Relaxed structures from a DFT study of the reaction Ge-H* + ZnEt2 → Ge-Et* + ZnHEt (ligand's swap with surface hydrogen) on Ge(100)-(2×1), with one H on each dimer atom

They can include metastable forms and reference structures, such as a clean host or a free molecule. Learned potentials proposed many of the starting structures, and made any amorphous part.

A slab (C4Ge56H34Zn), relaxed in r2SCAN+rVV10 with the first 32 atoms held:
95
Lattice="11.3135 0 0 0 11.3135 0 0 0 27.5" pbc="T T F"
H 3.677 0.849 6.007
H 9.331 0.846 6
H 4.808 1.98 6.007
H 10.467 1.982 6
H 0.846 3.674 6
H 6.505 3.677 6.007
H 1.982 4.811 6
H 7.637 4.808 6.007
H 3.674 6.503 6
H 9.334 6.505 6.007
H 4.811 7.639 6
H 10.465 7.637 6.007
H 0.849 9.334 6.007
H 6.503 9.331 6
H 1.98 10.465 6.007
H 7.639 10.467 6
Ge 2.828 0 6.937
Ge 8.485 0 6.937
Ge 0 2.828 6.937
Ge 5.657 2.828 6.937
Ge 2.828 5.657 6.937
Ge 8.485 5.657 6.937
Ge 0 8.485 6.937
Ge 5.657 8.485 6.937
Ge 1.414 1.414 8.352
Ge 7.071 1.414 8.352
Ge 4.243 4.243 8.352
Ge 9.899 4.243 8.352
Ge 1.414 7.071 8.352
Ge 7.071 7.071 8.352
Ge 4.243 9.899 8.352
Ge 9.899 9.899 8.352
Ge 11.291 0.022 9.758
Ge 2.808 2.849 9.758
Ge 8.507 2.807 9.758
Ge 0.021 5.636 9.757
Ge 5.635 5.679 9.758
Ge 2.85 8.464 9.758
Ge 8.462 8.508 9.758
Ge 5.681 11.289 9.757
Ge 4.246 1.41 11.081
Ge 7.072 4.244 11.084
Ge 9.898 7.073 11.083
Ge 1.414 9.899 11.084
Ge 1.413 4.243 11.249
Ge 9.896 1.411 11.253
Ge 4.246 7.075 11.253
Ge 7.071 9.899 11.257
Ge 5.661 2.822 12.442
Ge 8.483 5.662 12.447
Ge 11.309 8.488 12.447
Ge 2.835 11.309 12.442
Ge 11.311 2.828 12.704
Ge 2.828 5.66 12.704
Ge 5.659 8.487 12.721
Ge 8.483 11.311 12.721
Ge 1.494 1.331 13.985
Ge 6.992 1.498 14.012
Ge 4.326 4.163 13.984
Ge 9.816 4.322 13.994
Ge 7.151 6.987 14.014
Ge 1.336 7.155 13.995
Ge 9.983 9.82 14.014
Ge 4.158 9.978 14.013
Ge 5.103 0.553 15.249
Ge 3.341 2.316 15.245
Ge 7.956 3.366 15.262
Ge 6.182 5.116 15.255
Ge 10.798 6.173 15.255
Ge 9.034 7.937 15.26
Ge 2.291 9.015 15.264
Ge 0.54 10.788 15.256
H 5.519 8.101 16.648
H 8.869 0.143 16.651
H 5.466 0.191 16.708
H 2.971 2.686 16.691
H 8.342 3.011 16.705
H 5.784 5.463 16.695
H 11.17 5.8 16.7
H 8.665 8.307 16.716
H 2.646 8.629 16.707
H 0.194 11.186 16.696
Zn 7.039 9.932 17.505
C 5.695 8.543 17.637
C 8.425 11.278 17.64
H 7.955 0.912 17.926
H 4.746 9.011 17.922
H 6.998 6.948 18.373
H 10.022 9.977 18.377
C 6.069 7.455 18.649
H 10.285 0.364 18.738
H 5.297 6.682 18.733
C 9.513 10.905 18.652
H 6.217 7.869 19.649
H 9.099 10.755 19.652

A slab (C4Ge56H34Zn), relaxed in r2SCAN+rVV10 with the first 32 atoms held:
95
Lattice="11.3135 0 0 0 11.3135 0 0 0 27.5" pbc="T T F"
H 3.677 0.849 6.007
H 9.331 0.846 6
H 4.808 1.98 6.007
H 10.467 1.982 6
H 0.846 3.674 6
H 6.505 3.677 6.007
H 1.982 4.811 6
H 7.637 4.808 6.007
H 3.674 6.503 6
H 9.334 6.505 6.007
H 4.811 7.639 6
H 10.465 7.637 6.007
H 0.849 9.334 6.007
H 6.503 9.331 6
H 1.98 10.465 6.007
H 7.639 10.467 6
Ge 2.828 0 6.937
Ge 8.485 0 6.937
Ge 0 2.828 6.937
Ge 5.657 2.828 6.937
Ge 2.828 5.657 6.937
Ge 8.485 5.657 6.937
Ge 0 8.485 6.937
Ge 5.657 8.485 6.937
Ge 1.414 1.414 8.352
Ge 7.071 1.414 8.352
Ge 4.243 4.243 8.352
Ge 9.899 4.243 8.352
Ge 1.414 7.071 8.352
Ge 7.071 7.071 8.352
Ge 4.243 9.899 8.352
Ge 9.899 9.899 8.352
Ge 11.29 0.02 9.758
Ge 8.507 2.803 9.757
Ge 2.807 2.851 9.757
Ge 0.022 5.638 9.758
Ge 5.634 5.678 9.757
Ge 2.848 8.463 9.758
Ge 8.464 8.509 9.758
Ge 5.682 11.292 9.758
Ge 4.247 1.416 11.08
Ge 7.068 4.237 11.08
Ge 9.902 7.076 11.085
Ge 1.41 9.897 11.086
Ge 9.894 1.406 11.255
Ge 1.415 4.245 11.25
Ge 4.242 7.073 11.251
Ge 7.075 9.903 11.257
Ge 2.832 0 12.434
Ge 8.484 5.655 12.431
Ge 5.661 2.824 12.45
Ge 11.311 8.487 12.46
Ge 8.483 -0.001 12.733
Ge 11.309 2.827 12.699
Ge 2.83 5.66 12.711
Ge 5.656 8.491 12.708
Ge 1.499 1.34 13.98
Ge 6.985 1.497 14.024
Ge 4.324 4.163 13.997
Ge 9.813 4.32 13.983
Ge 7.147 6.982 13.985
Ge 1.337 7.152 14.01
Ge 9.981 9.815 14.032
Ge 4.163 9.99 13.996
Ge 9.02 7.914 15.25
Ge 5.107 0.541 15.269
Ge 3.348 2.305 15.251
Ge 7.958 3.37 15.26
Ge 6.187 5.127 15.256
Ge 10.792 6.161 15.255
Ge 2.316 9.014 15.265
Ge 0.558 10.789 15.252
H 8.567 0.328 16.588
H 5.439 0.167 16.721
H 2.958 2.681 16.691
H 8.357 3.026 16.702
H 5.812 5.517 16.696
H 11.146 5.766 16.698
H 8.63 8.244 16.707
H 2.713 8.647 16.702
H 0.196 11.209 16.695
H 7.471 10.505 17.337
C 8.343 11.139 17.54
H 0.303 8.247 17.579
Zn 9.817 9.949 17.953
H 7.135 1.476 18.33
C 11.248 8.753 18.482
C 7.995 0.859 18.613
H 1.556 10.217 18.609
H 8.827 1.542 18.804
H 10.823 7.955 19.102
C 1.101 9.424 19.211
H 1.898 8.715 19.456
H 7.747 0.383 19.565
H 0.78 9.883 20.149

A slab (C4Ge56H34Zn), relaxed in r2SCAN+rVV10 with the first 32 atoms held:
95
Lattice="11.3135 0 0 0 11.3135 0 0 0 27.5" pbc="T T F"
H 3.677 0.849 6.007
H 9.331 0.846 6
H 4.808 1.98 6.007
H 10.467 1.982 6
H 0.846 3.674 6
H 6.505 3.677 6.007
H 1.982 4.811 6
H 7.637 4.808 6.007
H 3.674 6.503 6
H 9.334 6.505 6.007
H 4.811 7.639 6
H 10.465 7.637 6.007
H 0.849 9.334 6.007
H 6.503 9.331 6
H 1.98 10.465 6.007
H 7.639 10.467 6
Ge 2.828 0 6.937
Ge 8.485 0 6.937
Ge 0 2.828 6.937
Ge 5.657 2.828 6.937
Ge 2.828 5.657 6.937
Ge 8.485 5.657 6.937
Ge 0 8.485 6.937
Ge 5.657 8.485 6.937
Ge 1.414 1.414 8.352
Ge 7.071 1.414 8.352
Ge 4.243 4.243 8.352
Ge 9.899 4.243 8.352
Ge 1.414 7.071 8.352
Ge 7.071 7.071 8.352
Ge 4.243 9.899 8.352
Ge 9.899 9.899 8.352
Ge 11.289 0.02 9.758
Ge 8.507 2.804 9.759
Ge 2.808 2.851 9.756
Ge 0.022 5.635 9.758
Ge 5.634 5.677 9.756
Ge 2.85 8.463 9.758
Ge 8.465 8.51 9.757
Ge 5.68 11.293 9.76
Ge 4.244 1.418 11.084
Ge 7.067 4.239 11.083
Ge 9.902 7.077 11.082
Ge 1.41 9.897 11.083
Ge 9.895 1.407 11.257
Ge 1.413 4.238 11.252
Ge 4.244 7.07 11.251
Ge 7.081 9.906 11.255
Ge 2.82 0.007 12.435
Ge 8.48 5.663 12.432
Ge 5.663 2.821 12.455
Ge 0.004 8.482 12.455
Ge 8.488 0 12.738
Ge 11.309 2.821 12.709
Ge 2.829 5.653 12.707
Ge 5.663 8.492 12.699
Ge 1.491 1.328 14.009
Ge 6.989 1.498 14.036
Ge 4.321 4.159 13.996
Ge 9.81 4.325 13.976
Ge 7.15 6.994 13.993
Ge 1.34 7.143 14.006
Ge 9.993 9.81 14.026
Ge 4.164 9.989 13.971
Ge 6.177 5.139 15.25
Ge 2.337 9.001 15.247
Ge 5.105 0.526 15.262
Ge 3.353 2.3 15.259
Ge 7.951 3.391 15.259
Ge 10.791 6.158 15.253
Ge 9.029 7.925 15.259
Ge 0.563 10.757 15.278
H 8.231 10.932 16.435
H 5.426 0.117 16.707
H 2.976 2.678 16.702
H 8.346 3.092 16.711
H 5.803 5.522 16.692
H 11.147 5.742 16.688
H 8.658 8.291 16.716
H 2.778 8.632 16.67
H 0.208 11.114 16.738
H 9.305 0.816 17.145
C 8.423 0.201 17.343
H 7.578 0.886 17.463
H 0.646 7.957 17.525
C 0.347 8.249 18.537
Zn 10.111 9.4 18.45
C 8.614 10.615 18.563
H 7.706 10.027 18.738
H 1.852 9.82 18.771
H 0.063 7.315 19.035
H 2.402 8.238 19.304
C 1.53 8.899 19.264
H 8.747 11.231 19.46
H 1.278 9.161 20.294

A slab (C2Ge56H28), relaxed in r2SCAN+rVV10 with the first 32 atoms held:
86
Lattice="11.3135 0 0 0 11.3135 0 0 0 27.5" pbc="T T F"
H 3.677 0.849 6.007
H 9.331 0.846 6
H 4.808 1.98 6.007
H 10.467 1.982 6
H 0.846 3.674 6
H 6.505 3.677 6.007
H 1.982 4.811 6
H 7.637 4.808 6.007
H 3.674 6.503 6
H 9.334 6.505 6.007
H 4.811 7.639 6
H 10.465 7.637 6.007
H 0.849 9.334 6.007
H 6.503 9.331 6
H 1.98 10.465 6.007
H 7.639 10.467 6
Ge 2.828 0 6.937
Ge 8.485 0 6.937
Ge 0 2.828 6.937
Ge 5.657 2.828 6.937
Ge 2.828 5.657 6.937
Ge 8.485 5.657 6.937
Ge 0 8.485 6.937
Ge 5.657 8.485 6.937
Ge 1.414 1.414 8.352
Ge 7.071 1.414 8.352
Ge 4.243 4.243 8.352
Ge 9.899 4.243 8.352
Ge 1.414 7.071 8.352
Ge 7.071 7.071 8.352
Ge 4.243 9.899 8.352
Ge 9.899 9.899 8.352
Ge 11.291 0.021 9.757
Ge 8.506 2.806 9.757
Ge 2.807 2.85 9.758
Ge 0.022 5.635 9.757
Ge 5.636 5.679 9.758
Ge 2.85 8.464 9.757
Ge 8.463 8.507 9.759
Ge 5.679 11.291 9.759
Ge 4.243 1.414 11.085
Ge 7.072 4.243 11.083
Ge 9.9 7.071 11.084
Ge 1.413 9.898 11.083
Ge 9.894 1.41 11.251
Ge 1.414 4.243 11.252
Ge 4.247 7.077 11.251
Ge 7.07 9.9 11.256
Ge 5.659 2.828 12.445
Ge 8.486 5.657 12.446
Ge 0 8.485 12.446
Ge 2.828 11.312 12.445
Ge 11.309 2.823 12.703
Ge 2.833 5.662 12.704
Ge 5.661 8.485 12.72
Ge 8.485 11.309 12.72
Ge 1.487 1.331 13.994
Ge 6.985 1.496 14.009
Ge 4.326 4.169 13.994
Ge 9.82 4.318 13.995
Ge 7.168 6.996 14.008
Ge 1.339 7.151 13.996
Ge 9.974 9.803 14.009
Ge 4.161 9.986 14.009
Ge 3.341 2.316 15.245
Ge 10.799 6.172 15.249
Ge 5.101 0.556 15.262
Ge 7.954 3.362 15.26
Ge 6.19 5.13 15.256
Ge 9.037 7.933 15.291
Ge 2.295 9.016 15.261
Ge 0.527 10.78 15.257
H 6.559 9.161 16.648
H 7.804 10.408 16.648
H 5.44 0.217 16.723
H 2.965 2.692 16.689
H 8.334 2.987 16.704
H 5.809 5.499 16.702
H 11.184 5.787 16.69
H 2.67 8.638 16.705
H 0.158 11.162 16.702
C 8.544 8.425 17.138
C 7.468 9.499 17.155
H 8.211 7.512 17.637
H 9.456 8.76 17.638
H 7.189 9.777 18.175

A slab (C2Ge56H28), relaxed in r2SCAN+rVV10 with the first 32 atoms held:
86
Lattice="11.3135 0 0 0 11.3135 0 0 0 27.5" pbc="T T F"
H 3.677 0.849 6.007
H 9.331 0.846 6
H 4.808 1.98 6.007
H 10.467 1.982 6
H 0.846 3.674 6
H 6.505 3.677 6.007
H 1.982 4.811 6
H 7.637 4.808 6.007
H 3.674 6.503 6
H 9.334 6.505 6.007
H 4.811 7.639 6
H 10.465 7.637 6.007
H 0.849 9.334 6.007
H 6.503 9.331 6
H 1.98 10.465 6.007
H 7.639 10.467 6
Ge 2.828 0 6.937
Ge 8.485 0 6.937
Ge 0 2.828 6.937
Ge 5.657 2.828 6.937
Ge 2.828 5.657 6.937
Ge 8.485 5.657 6.937
Ge 0 8.485 6.937
Ge 5.657 8.485 6.937
Ge 1.414 1.414 8.352
Ge 7.071 1.414 8.352
Ge 4.243 4.243 8.352
Ge 9.899 4.243 8.352
Ge 1.414 7.071 8.352
Ge 7.071 7.071 8.352
Ge 4.243 9.899 8.352
Ge 9.899 9.899 8.352
Ge 11.291 0.022 9.759
Ge 8.508 2.804 9.756
Ge 2.806 2.851 9.757
Ge 0.022 5.638 9.758
Ge 5.634 5.679 9.757
Ge 2.846 8.464 9.759
Ge 8.464 8.508 9.758
Ge 5.682 11.291 9.756
Ge 4.246 1.414 11.078
Ge 7.072 4.241 11.079
Ge 9.901 7.074 11.086
Ge 1.408 9.896 11.089
Ge 9.899 1.413 11.255
Ge 1.414 4.245 11.252
Ge 4.239 7.072 11.251
Ge 7.073 9.901 11.255
Ge 5.657 2.829 12.441
Ge 8.488 5.652 12.438
Ge 2.834 11.311 12.436
Ge 11.303 8.489 12.462
Ge 0 2.831 12.709
Ge 2.826 5.66 12.714
Ge 5.657 8.482 12.706
Ge 8.489 11.311 12.72
Ge 1.505 1.334 13.985
Ge 6.989 1.499 13.999
Ge 4.325 4.161 13.998
Ge 9.82 4.328 14.002
Ge 7.16 6.99 13.985
Ge 1.328 7.153 14.01
Ge 9.969 9.814 14.034
Ge 4.163 9.98 13.998
Ge 6.189 5.132 15.249
Ge 5.126 0.532 15.257
Ge 3.36 2.298 15.255
Ge 7.953 3.364 15.257
Ge 10.772 6.196 15.265
Ge 8.986 7.952 15.299
Ge 2.299 9.02 15.26
Ge 0.544 10.795 15.253
H 5.502 0.156 16.702
H 2.978 2.67 16.698
H 8.326 2.989 16.703
H 5.81 5.508 16.693
H 11.156 5.797 16.703
H 2.676 8.651 16.707
H 0.214 11.214 16.696
C 8.408 8.349 17.148
H 7.544 9.015 17.071
H 8.048 7.4 17.557
H 9.797 9.937 17.654
H 10.395 8.325 18.037
C 9.501 8.953 18.019
H 9.16 9.071 19.051

A slab (C2Ge56H28), relaxed in r2SCAN+rVV10 with the first 32 atoms held:
86
Lattice="11.3135 0 0 0 11.3135 0 0 0 27.5" pbc="T T F"
H 3.677 0.849 6.007
H 9.331 0.846 6
H 4.808 1.98 6.007
H 10.467 1.982 6
H 0.846 3.674 6
H 6.505 3.677 6.007
H 1.982 4.811 6
H 7.637 4.808 6.007
H 3.674 6.503 6
H 9.334 6.505 6.007
H 4.811 7.639 6
H 10.465 7.637 6.007
H 0.849 9.334 6.007
H 6.503 9.331 6
H 1.98 10.465 6.007
H 7.639 10.467 6
Ge 2.828 0 6.937
Ge 8.485 0 6.937
Ge 0 2.828 6.937
Ge 5.657 2.828 6.937
Ge 2.828 5.657 6.937
Ge 8.485 5.657 6.937
Ge 0 8.485 6.937
Ge 5.657 8.485 6.937
Ge 1.414 1.414 8.352
Ge 7.071 1.414 8.352
Ge 4.243 4.243 8.352
Ge 9.899 4.243 8.352
Ge 1.414 7.071 8.352
Ge 7.071 7.071 8.352
Ge 4.243 9.899 8.352
Ge 9.899 9.899 8.352
Ge 11.291 0.023 9.757
Ge 8.506 2.81 9.759
Ge 2.806 2.85 9.757
Ge 0.019 5.635 9.758
Ge 5.636 5.679 9.759
Ge 2.853 8.462 9.757
Ge 8.463 8.507 9.758
Ge 5.68 11.288 9.757
Ge 4.243 1.411 11.079
Ge 7.074 4.249 11.089
Ge 9.896 7.07 11.086
Ge 1.416 9.899 11.079
Ge 9.899 1.416 11.251
Ge 1.412 4.242 11.252
Ge 4.245 7.071 11.254
Ge 7.07 9.897 11.255
Ge 2.828 0 12.442
Ge 5.66 2.822 12.437
Ge 0.005 8.483 12.439
Ge 8.481 5.666 12.462
Ge 11.311 2.829 12.714
Ge 2.827 5.656 12.708
Ge 5.66 8.48 12.72
Ge 8.489 11.312 12.709
Ge 1.495 1.33 13.999
Ge 6.991 1.494 13.999
Ge 4.323 4.152 13.986
Ge 9.818 4.327 14.009
Ge 7.159 7.001 14.036
Ge 1.331 7.15 14
Ge 9.981 9.808 13.989
Ge 4.159 9.98 13.999
Ge 5.124 0.531 15.256
Ge 3.359 2.297 15.255
Ge 7.952 3.358 15.261
Ge 6.175 5.114 15.254
Ge 10.78 6.194 15.262
Ge 9.023 7.978 15.303
Ge 2.295 9.015 15.257
Ge 0.527 10.779 15.251
H 5.502 0.154 16.701
H 2.986 2.679 16.698
H 8.323 2.978 16.706
H 5.755 5.448 16.696
H 11.183 5.807 16.699
H 2.672 8.639 16.702
H 0.153 11.159 16.696
H 7.937 9.382 17.092
C 8.637 8.545 17.159
H 9.578 8.943 17.549
H 7.125 7.079 17.683
C 8.093 7.432 18.041
H 8.768 6.572 18.067
H 7.959 7.776 19.07

A slab (C2Ge56H28), relaxed in r2SCAN+rVV10 with the first 32 atoms held:
86
Lattice="11.3135 0 0 0 11.3135 0 0 0 27.5" pbc="T T F"
H 3.677 0.848 6.007
H 9.331 0.846 6
H 4.808 1.98 6.007
H 10.467 1.982 6
H 0.846 3.674 6
H 6.505 3.677 6.007
H 1.982 4.811 6
H 7.637 4.808 6.007
H 3.674 6.503 6
H 9.334 6.505 6.007
H 4.811 7.639 6
H 10.465 7.637 6.007
H 0.848 9.334 6.007
H 6.503 9.331 6
H 1.98 10.465 6.007
H 7.639 10.467 6
Ge 2.828 0 6.937
Ge 8.485 0 6.937
Ge 0 2.828 6.937
Ge 5.657 2.828 6.937
Ge 2.828 5.657 6.937
Ge 8.485 5.657 6.937
Ge 0 8.485 6.937
Ge 5.657 8.485 6.937
Ge 1.414 1.414 8.352
Ge 7.071 1.414 8.352
Ge 4.243 4.243 8.352
Ge 9.899 4.243 8.352
Ge 1.414 7.071 8.352
Ge 7.071 7.071 8.352
Ge 4.243 9.899 8.352
Ge 9.899 9.899 8.352
Ge 11.29 0.021 9.758
Ge 8.506 2.806 9.757
Ge 2.807 2.85 9.758
Ge 0.022 5.635 9.757
Ge 5.636 5.68 9.758
Ge 2.851 8.464 9.757
Ge 8.462 8.508 9.759
Ge 5.679 11.291 9.759
Ge 4.243 1.414 11.084
Ge 7.072 4.244 11.083
Ge 9.9 7.071 11.083
Ge 1.413 9.898 11.083
Ge 9.893 1.41 11.251
Ge 1.414 4.243 11.252
Ge 4.247 7.077 11.251
Ge 7.07 9.9 11.256
Ge 5.658 2.829 12.445
Ge 8.486 5.657 12.446
Ge 0 8.485 12.445
Ge 2.828 11.312 12.445
Ge 11.308 2.824 12.703
Ge 2.833 5.662 12.704
Ge 5.661 8.486 12.72
Ge 8.485 11.309 12.72
Ge 1.487 1.331 13.993
Ge 6.985 1.497 14.009
Ge 4.326 4.169 13.993
Ge 9.819 4.319 13.995
Ge 7.168 6.996 14.008
Ge 1.339 7.152 13.995
Ge 9.974 9.803 14.008
Ge 4.16 9.986 14.009
Ge 3.34 2.316 15.244
Ge 10.799 6.172 15.249
Ge 5.101 0.557 15.261
Ge 7.954 3.363 15.259
Ge 6.19 5.13 15.256
Ge 9.037 7.934 15.291
Ge 2.295 9.017 15.26
Ge 0.527 10.781 15.256
H 6.56 9.165 16.644
H 7.806 10.411 16.635
H 5.44 0.218 16.722
H 2.964 2.693 16.688
H 8.334 2.988 16.704
H 5.808 5.499 16.702
H 11.184 5.787 16.69
H 2.67 8.638 16.705
H 0.158 11.163 16.702
C 8.544 8.431 17.137
C 7.469 9.506 17.148
H 8.21 7.519 17.639
H 9.456 8.766 17.636
H 7.191 9.79 18.167

A slab (C2Ge56H28), relaxed in r2SCAN+rVV10 with the first 32 atoms held:
86
Lattice="11.3135 0 0 0 11.3135 0 0 0 27.5" pbc="T T F"
H 3.677 0.848 6.007
H 9.331 0.846 6
H 4.808 1.98 6.007
H 10.467 1.982 6
H 0.846 3.674 6
H 6.505 3.677 6.007
H 1.982 4.811 6
H 7.637 4.808 6.007
H 3.674 6.503 6
H 9.334 6.505 6.007
H 4.811 7.639 6
H 10.465 7.637 6.007
H 0.848 9.334 6.007
H 6.503 9.331 6
H 1.98 10.465 6.007
H 7.639 10.467 6
Ge 2.828 0 6.937
Ge 8.485 0 6.937
Ge 0 2.828 6.937
Ge 5.657 2.828 6.937
Ge 2.828 5.657 6.937
Ge 8.485 5.657 6.937
Ge 0 8.485 6.937
Ge 5.657 8.485 6.937
Ge 1.414 1.414 8.352
Ge 7.071 1.414 8.352
Ge 4.243 4.243 8.352
Ge 9.899 4.243 8.352
Ge 1.414 7.071 8.352
Ge 7.071 7.071 8.352
Ge 4.243 9.899 8.352
Ge 9.899 9.899 8.352
Ge 11.291 0.023 9.757
Ge 8.506 2.81 9.759
Ge 2.806 2.851 9.757
Ge 0.019 5.635 9.758
Ge 5.636 5.679 9.759
Ge 2.853 8.462 9.757
Ge 8.463 8.507 9.759
Ge 5.68 11.288 9.757
Ge 4.243 1.411 11.078
Ge 7.074 4.249 11.089
Ge 9.896 7.07 11.086
Ge 1.416 9.899 11.079
Ge 9.899 1.417 11.251
Ge 1.412 4.243 11.252
Ge 4.245 7.071 11.255
Ge 7.07 9.897 11.256
Ge 2.828 0 12.441
Ge 5.659 2.823 12.437
Ge 0.004 8.483 12.439
Ge 8.481 5.666 12.462
Ge 8.489 -0.001 12.708
Ge 11.31 2.83 12.714
Ge 2.827 5.657 12.709
Ge 5.66 8.481 12.721
Ge 1.495 1.331 13.998
Ge 6.991 1.495 13.999
Ge 4.322 4.153 13.986
Ge 9.818 4.328 14.01
Ge 7.158 7.001 14.035
Ge 1.33 7.151 14
Ge 9.98 9.809 13.989
Ge 4.158 9.981 13.999
Ge 5.124 0.532 15.255
Ge 3.359 2.297 15.255
Ge 7.951 3.359 15.262
Ge 6.175 5.114 15.253
Ge 10.779 6.196 15.264
Ge 9.021 7.979 15.303
Ge 2.294 9.017 15.256
Ge 0.526 10.78 15.25
H 5.502 0.155 16.7
H 2.986 2.679 16.698
H 8.321 2.981 16.707
H 5.756 5.448 16.695
H 11.181 5.81 16.701
H 2.671 8.641 16.701
H 0.153 11.16 16.695
H 7.908 9.366 17.089
C 8.629 8.547 17.157
H 9.561 8.969 17.542
H 7.158 7.042 17.692
C 8.116 7.423 18.046
H 8.815 6.584 18.076
H 7.974 7.77 19.073

A molecule (C2H6Zn), relaxed in r2SCAN+rVV10:
9
C2H6Zn
H 1.605 1.953 -2.15
Zn 0.641 1.118 -1.332
C 0.063 -0.642 0.927
C -0.574 0.051 -0.285
H 0.49 0.079 1.628
H -0.665 -1.238 1.484
H 0.87 -1.316 0.632
H -1.029 -0.696 -0.945
H -1.4 0.692 0.043
